{"compound": "Pd₄La₂P₃ (100) surface", "space_group": "I4̄m2, tetragonal", "system": "thickness t = 8.3 Å", "method": "BLYP", "electron work function [eV]": 3.65}
{"compound": "W₃GeSi₅", "system": "film, in (110) orientation,, about 9 Å thick, with tin in place of the outermost germanium", "method": "hybrid DFT (HSE06)", "electron work function [eV]": 4.30}
{"compound": "Cu₂RhHf₃", "system": "film, in (110) orientation,, film thickness ~9 Å, {110}-oriented with respect to the parent cubic axes, Au in place of the outermost Cu", "method": "DFT-PBEsol", "electron work function [eV]": 4.18}
{"compound": "GaPt₂Sc₂", "system": "film, in (100) orientation,, ~8 Å thick, indexed on the ordered crystal's axes", "method": "hybrid DFT (HSE06)", "electron work function [eV]": 4.19}
{"compound": "Mo₈W₃Nb (010) surface", "space_group": "Cmmm, orthorhombic", "system": "thickness t = 9.4 Å", "method": "DFT (r2SCAN)", "electron work function [eV]": 4.11}
{"compound": "Ni₅Co₄ (100) surface", "space_group": "I4/mmm, tetragonal", "system": "thickness t = 14.7 Å", "method": "DFT (LDA)", "electron work function [eV]": 4.58}
{"compound": "PdNi", "space_group": "C2/m", "system": "(001) surface, 4.3 Å film", "method": "DFT (r2SCAN)", "electron work function [eV]": 5.01}
{"compound": "Hg₂CuBS₄ (100) surface", "space_group": "I4̄, tetragonal", "system": "thickness t = 8.2 Å", "method": "DFT-PBEsol", "remark": "doubtful: a missing or small moment may come from starting with too little spin, or none", "electron work function [eV]": 5.22}
{"compound": "Cu₂Ni (101̄1) surface", "space_group": "P3̄m1, trigonal", "system": "thickness t = 10.2 Å", "method": "DFT (r2SCAN)", "electron work function [eV]": 5.00}
{"compound": "PtBa₂", "system": "film, in (112̄0) orientation,, about 9 Å thick, with palladium in place of the outermost platinum", "method": "vdW-DF3-opt2", "electron work function [eV]": 2.61}
{"compound": "ordered Ga₀.₅Al₀.₅Se", "system": "Bi_{Se} center (next to 3 Ga) in a sheet, doped with 25% bismuth", "method": "WC", "remark": "doubtful", "electron work function [eV]": 4.99}
{"compound": "PdRuLaSi₂ (100) surface", "space_group": "I4̄m2, tetragonal", "system": "thickness t = 12.3 Å", "method": "r2SCAN+SOC", "electron work function [eV]": 4.05}
{"compound": "W3Mo", "space_group": "I4/mmm", "system": "(100) surface, 6.7 Å film", "method": "HSE12s", "electron work function [eV]": 4.90}
{"compound": "BaIrP", "space_group": "Cmce", "system": "(001) surface, 11.5 Å film", "method": "DFT (r2SCAN)", "electron work function [eV]": 3.85}
{"compound": "Pt₆ScMg₈ (101̄1) surface", "space_group": "R3̄, rhombohedral", "system": "thickness t = 12.3 Å", "method": "hybrid DFT (HSE06)", "electron work function [eV]": 3.59}
{"compound": "Ni₃Rh", "system": "film, in (100) orientation,, t_film ≈ 8 Å, surface ∥ parent {0001}_hex", "method": "DFT-PBEsol", "electron work function [eV]": 5.22}